Computed values

Q: What does DFT-r2SCAN give for Ti2AuZn (Pmmm)?
A: The absolute value of eQV_zz/h at the zinc nucleus is 14.2 MHz and the maximum zinc nuclear quadrupole resonance (NQR) frequency is 4.24 MHz.